Computed values

When the reaction O-[C3H9Si]* + MoO2Cl2 → O-MoOCl2(O[C3H9Si])* at a full inhibitor layer of (dimethylamino)trimethylsilane (bound by SiMe3(NMe2) + H* → SiC3H9* + C2H7N; 0.7 per nm²) on methylated amorphous SiO2 (a model of SiOCH), with 2.8 Si-CH3 and 1.4 OH per nm² (1.45 nm² cell, gas at 10 Pa) is calculated with transition-state theory on HSE06-D3(BJ)//r²SCAN+rVV10 (remark: not checked against measurements; one patch of a glass that a learned potential made; the product can fall back, so it assumes a further step that takes 1 s; the slab may have a lower form; with estimated vibrations), the log10(net TOF / s⁻¹) at 250 °C, without competing reactions is -12.2, the log10(net TOF / s⁻¹) at 400 °C, without competing reactions is -10.4 and the log10(net TOF / s⁻¹) at 550 °C, without competing reactions is -11.0.
When the reaction Ru(EtCp)2 → C14H17Ru* + H* (by C-H scission; Ru(EtCp)2 = bis(ethylcyclopentadienyl)ruthenium) at a full inhibitor layer of acetylacetone (enol) (bound by Hacac → C5H7O2* + ½ H2; 2.7 per nm²), less one molecule per cell, on clean (0001) facet of Co (1.47 nm² surface unit cell, gas-phase pressure of 10 Pa) is calculated with transition-state theory on optB88-vdW//r²SCAN+rVV10 (remark: not checked against measurements; an unconfirmed saddle; assumes that the H is carried off; the inhibitors move aside, over an unknown barrier; with estimated vibrations), the log10(net TOF / s⁻¹) at 150 °C, without competing reactions is 3.9, the log10(net TOF / s⁻¹) at 250 °C, without competing reactions is 3.1 and the log10(net TOF / s⁻¹) at 350 °C, without competing reactions is 2.4.